formula & case & theory & remark & result \\
\hline
surface step CH2C(O)CHCCHCH* + O* → CH2C(O)CHCCHC* + OH* on the (111) face of rhodium & - & harmonic transition-state theory on optB88-vdW//rev-vdW-DF2 & the same calculation in rev-vdW-DF2 missed its lab check on barriers & log10 of the forward rate constant in s⁻¹ (200 °C, per site at unit coverages) -2.3; log10 of the forward rate constant in s⁻¹ (300 °C, per site at unit coverages) 0.4; log10 of the forward rate constant in s⁻¹ (400 °C, per site at unit coverages) 2.4; log10 of the backward rate constant in s⁻¹ (300 °C, per site at unit coverages) 3.2 \\
SiH$_{2}$I* → SiH$_{2}$* + I* on Ru/Si-terminated RuSi(110) with the CsCl structure & - & harmonic transition-state theory on rev-vdW-DF2 & this method missed its lab check on barriers; no saddle was found on the path & log10 of the forward rate constant in s⁻¹ (200 °C) 12.9; log10 of the forward rate constant in s⁻¹ (300 °C) 13.0; log10 of the forward rate constant in s⁻¹ (400 °C) 13.0; log10 of the backward rate constant in s⁻¹ (300 °C, per site at unit coverages) 11.8 \\
loss of one H atom from adsorbed CH$_{2}$C to the Co/Si-terminated CoSi$_{2}$(110) surface, leaving CHC* and H* & - & harmonic transition-state theory on RPBE//rev-vdW-DF2 & - & log10 of the forward rate constant in s⁻¹ (200 °C) 1.6; log10 of the forward rate constant in s⁻¹ (300 °C) 3.6; log10 of the forward rate constant in s⁻¹ (400 °C) 5.1; log10 of the backward rate constant in s⁻¹ (300 °C, per site at unit coverages) 7.1 \\
reaction Rh(Me-amd)* → Rh* + Me-amd* on Si-terminated MnP-type RhSi(011) (axes b < a < c) & Me-amd: N,N'-dimethylacetamidinate & harmonic transition-state theory on RPBE//rev-vdW-DF2 & - & log10 of the forward rate constant in s⁻¹ (200 °C) 3.7; log10 of the forward rate constant in s⁻¹ (300 °C) 5.2; log10 of the forward rate constant in s⁻¹ (400 °C) 6.3; log10 of the backward rate constant in s⁻¹ (300 °C, per site at unit coverages) 6.7 \\
*MoO$_{2}$Br$_{2}$ → *MoO$_{2}$Br + *Br on Mo(110) predosed with oxygen to 10.7 atoms nm⁻² & 1.12 nm² cell & harmonic transition-state theory on r2SCAN+rVV10//rev-vdW-DF2 & the same calculation in rev-vdW-DF2 missed its lab check on clean surfaces' barriers; the layer rearranges into a higher form than its reference, and a lower one may exist; it may split as it lands; the layer has a lower arrangement that the search missed; the barrier may be too high, as the path starts above the reactants' lowest state & log10 of the forward rate constant in s⁻¹ (200 °C) 6.0; log10 of the forward rate constant in s⁻¹ (300 °C) 7.3; log10 of the forward rate constant in s⁻¹ (400 °C) 8.1 \\
the reaction CH2CC(O)CCHCHC* + O* → CHCC(O)CCHCHC* + OH* on Ir(111) & - & harmonic transition-state theory on rev-vdW-DF2 & this method missed its lab check on barriers; close to its periodic image, so may depend on the cell's size; a much lower path may exist & log10 of the forward rate constant in s⁻¹ (200 °C, per site at unit coverages) 0.6; log10 of the forward rate constant in s⁻¹ (300 °C, per site at unit coverages) 2.8; log10 of the forward rate constant in s⁻¹ (400 °C, per site at unit coverages) 4.4; log10 of the backward rate constant in s⁻¹ (300 °C, per site at unit coverages) 3.4 \\
the reaction Al(CH3)Cl* → AlCl* + CH3* on Cu(111) & - & harmonic transition-state theory on optB88-vdW//rev-vdW-DF2 & the same calculation in rev-vdW-DF2 missed its lab check on barriers & log10 of the forward rate constant in s⁻¹ (200 °C) 3.2; log10 of the forward rate constant in s⁻¹ (300 °C) 4.7; log10 of the forward rate constant in s⁻¹ (400 °C) 5.8; log10 of the backward rate constant in s⁻¹ (300 °C, per site at unit coverages) 10.5 \\
AlClF* → AlCl* + F* on the Al-terminated RuAl(100) surface & - & harmonic transition-state theory on r2SCAN+rVV10//rev-vdW-DF2 & the same calculation in rev-vdW-DF2 missed its lab check on barriers & log10 of the forward rate constant in s⁻¹ (200 °C) 4.2; log10 of the forward rate constant in s⁻¹ (300 °C) 5.7; log10 of the forward rate constant in s⁻¹ (400 °C) 6.8; log10 of the backward rate constant in s⁻¹ (300 °C, per site at unit coverages) 10.0 \\
reaction TaCp(CO)4* + H* → Ta(CO)4* + CpH* on Al-terminated Al3Ta(110) & - & harmonic transition-state theory on RPBE//rev-vdW-DF2 & the surface itself rearranges; only an estimate, as no saddle converged & log10 of the forward rate constant in s⁻¹ (200 °C, per site at unit coverages) -5.8; log10 of the forward rate constant in s⁻¹ (300 °C, per site at unit coverages) -2.3; log10 of the forward rate constant in s⁻¹ (400 °C, per site at unit coverages) 0.1; log10 of the backward rate constant in s⁻¹ (300 °C, per site at unit coverages) -13.1 \\
reaction Al(CH3)(Cp)* → Al(CH3)* + (Cp)* on Al/Sc-terminated Al3Sc(111) & - & harmonic transition-state theory on rev-vdW-DF2 & this method missed its lab check on barriers & log10 of the forward rate constant in s⁻¹ (200 °C) 11.1; log10 of the forward rate constant in s⁻¹ (300 °C) 11.5; log10 of the forward rate constant in s⁻¹ (400 °C) 11.7; log10 of the backward rate constant in s⁻¹ (300 °C, per site at unit coverages) 3.3 \\
elementary step AlH$_{2}$(CH$_{3}$)* + * → AlH$_{2}$* + CH$_{3}$* on Al-terminated Al$_{3}$Ti(110) & - & harmonic transition-state theory on RPBE//rev-vdW-DF2 & - & log10 of the forward rate constant in s⁻¹ (200 °C) 6.3; log10 of the forward rate constant in s⁻¹ (300 °C) 7.4; log10 of the forward rate constant in s⁻¹ (400 °C) 8.2; log10 of the backward rate constant in s⁻¹ (300 °C, per site at unit coverages) 11.1; log10 of the reaction probability per collision from the gas (300 °C) 0.0 \\
loss of one H atom from adsorbed CH$_{2}$CHC to the N/Ti-terminated TiN(100) surface, leaving CHCHC* and H* & - & harmonic transition-state theory on RPBE//rev-vdW-DF2 & - & log10 of the forward rate constant in s⁻¹ (200 °C) -0.1; log10 of the forward rate constant in s⁻¹ (300 °C) 2.1; log10 of the forward rate constant in s⁻¹ (400 °C) 3.8; log10 of the backward rate constant in s⁻¹ (300 °C, per site at unit coverages) 9.3 \\
loss of one H atom from adsorbed SiH$_{3}$ to the Co/Si-terminated CoSi(100) surface, leaving SiH$_{2}$* and H* & - & harmonic transition-state theory on rev-vdW-DF2 & this method missed its lab check on barriers & log10 of the forward rate constant in s⁻¹ (200 °C) 11.6; log10 of the forward rate constant in s⁻¹ (300 °C) 11.9; log10 of the forward rate constant in s⁻¹ (400 °C) 12.1; log10 of the backward rate constant in s⁻¹ (300 °C, per site at unit coverages) 12.0 \\
the reaction SiBr2N(CH3)2* → SiBrN(CH3)2* + Br* on Si-terminated C54-TiSi2(111) & - & harmonic transition-state theory on optB88-vdW//rev-vdW-DF2 & the same calculation in rev-vdW-DF2 missed its lab check on barriers & log10 of the forward rate constant in s⁻¹ (200 °C) 8.3; log10 of the forward rate constant in s⁻¹ (300 °C) 9.1; log10 of the forward rate constant in s⁻¹ (400 °C) 9.7; log10 of the backward rate constant in s⁻¹ (300 °C, per site at unit coverages) 10.4 \\
H loss from Si$_{3}$H$_{8}$* to give SiH$_{3}$SiHSiH$_{3}$* and H* on the Si-terminated (210) facet of TiSi (axis convention b < c < a) & - & harmonic transition-state theory on r2SCAN+rVV10//rev-vdW-DF2 & the same calculation in rev-vdW-DF2 missed its lab check on barriers; an adsorbate has partly split; it probably has a faster way to split & log10 of the forward rate constant in s⁻¹ (200 °C) 7.9; log10 of the forward rate constant in s⁻¹ (300 °C) 8.9; log10 of the forward rate constant in s⁻¹ (400 °C) 9.5 \\
the reaction CH3NH* → CH3N* + H* on Si-terminated Mo5Si3(110) & - & harmonic transition-state theory on optB88-vdW//rev-vdW-DF2 & the same calculation in rev-vdW-DF2 missed its lab check on barriers & log10 of the forward rate constant in s⁻¹ (200 °C) 0.7; log10 of the forward rate constant in s⁻¹ (300 °C) 2.9; log10 of the forward rate constant in s⁻¹ (400 °C) 4.4; log10 of the backward rate constant in s⁻¹ (300 °C, per site at unit coverages) -1.1 \\
surface reaction TaNCl$_{2}$(ads) → TaCl$_{2}$(ads) + N(ads) on ε-TaN(10-11) with N termination & - & harmonic transition-state theory on optB88-vdW//rev-vdW-DF2 & the same calculation in rev-vdW-DF2 missed its lab check on barriers; the saddle has no imaginary mode on a rigid slab & log10 of the forward rate constant in s⁻¹ (200 °C) -4.2; log10 of the forward rate constant in s⁻¹ (300 °C) -1.2; log10 of the forward rate constant in s⁻¹ (400 °C) 0.9; log10 of the backward rate constant in s⁻¹ (300 °C, per site at unit coverages) 8.3 \\
HCHO* dissociation to HCO* + H* at the (0001) surface of cobalt & - & harmonic transition-state theory on r2SCAN+rVV10//rev-vdW-DF2 & the same calculation in rev-vdW-DF2 missed its lab check on barriers & log10 of the forward rate constant in s⁻¹ (200 °C) 11.2; log10 of the forward rate constant in s⁻¹ (300 °C) 11.5; log10 of the forward rate constant in s⁻¹ (400 °C) 11.8; log10 of the backward rate constant in s⁻¹ (300 °C, per site at unit coverages) 9.1; log10 of the reaction probability per collision from the gas (300 °C) 0.0 \\
SiF$_{3}$N(CH$_{3}$)$_{2}$* ⟶ SiF$_{2}$N(CH$_{3}$)$_{2}$* + F* at the Si-terminated (011) facet of PtSi (lattice constants b < a < c) & - & harmonic transition-state theory on r2SCAN+rVV10//rev-vdW-DF2 & the same calculation in rev-vdW-DF2 missed its lab check on barriers & log10 of the forward rate constant in s⁻¹ (200 °C) 7.6; log10 of the forward rate constant in s⁻¹ (300 °C) 8.4; log10 of the forward rate constant in s⁻¹ (400 °C) 9.0; log10 of the backward rate constant in s⁻¹ (300 °C, per site at unit coverages) -2.3; log10 of the reaction probability per collision from the gas (300 °C) -1.0 \\
reaction Al(CH3CH(CH2)CH3)3I* → Al(CH3CH(CH2)CH3)2I* + CH3CH(CH2)CH3* on Al-terminated γ-TiAl(110) & - & harmonic transition-state theory on rev-vdW-DF2 & this method missed its lab check on barriers & log10 of the forward rate constant in s⁻¹ (200 °C) 7.3; log10 of the forward rate constant in s⁻¹ (300 °C) 8.2; log10 of the forward rate constant in s⁻¹ (400 °C) 8.8; log10 of the backward rate constant in s⁻¹ (300 °C, per site at unit coverages) 5.5 \\
surface reaction H$_{2}$O(ads) + O(ads) → 2 OH(ads) on Al/Co-terminated CoAl(110) & - & harmonic transition-state theory on r2SCAN+rVV10//rev-vdW-DF2 & the same calculation in rev-vdW-DF2 missed its lab check on barriers; a lower minimum lies just before the saddle; the slab's lower magnetic state isn't used & log10 of the forward rate constant in s⁻¹ (200 °C, per site at unit coverages) 13.0; log10 of the forward rate constant in s⁻¹ (300 °C, per site at unit coverages) 13.1; log10 of the forward rate constant in s⁻¹ (400 °C, per site at unit coverages) 13.1 \\
the reaction Si2* → 2 Si* on Si-terminated tetragonal MoSi2(112) & - & harmonic transition-state theory on optB88-vdW//rev-vdW-DF2 & the same calculation in rev-vdW-DF2 missed its lab check on barriers; the surface itself rearranges; the saddle has no imaginary mode on a rigid slab & log10 of the forward rate constant in s⁻¹ (200 °C) 10.1; log10 of the forward rate constant in s⁻¹ (300 °C) 10.6; log10 of the forward rate constant in s⁻¹ (400 °C) 11.0 \\
the reaction BHBr2* → BBr2* + H* on W(110) & - & harmonic transition-state theory on optB88-vdW//rev-vdW-DF2 & the same calculation in rev-vdW-DF2 missed its lab check on barriers & log10 of the forward rate constant in s⁻¹ (200 °C) 9.0; log10 of the forward rate constant in s⁻¹ (300 °C) 9.9; log10 of the forward rate constant in s⁻¹ (400 °C) 10.5; log10 of the backward rate constant in s⁻¹ (300 °C, per site at unit coverages) 10.1; log10 of the reaction probability per collision from the gas (300 °C) 0.0 \\
the reaction Ru(tmm)* → Ru* + tmm* on Ru(10-15) & tmm: trimethylenemethane & harmonic transition-state theory on rev-vdW-DF2 & this method missed its lab check on barriers; the saddle is mainly another motion than the bond's breaking & log10 of the forward rate constant in s⁻¹ (200 °C) 8.5; log10 of the forward rate constant in s⁻¹ (300 °C) 9.2; log10 of the forward rate constant in s⁻¹ (400 °C) 9.7; log10 of the backward rate constant in s⁻¹ (300 °C, per site at unit coverages) 9.4 \\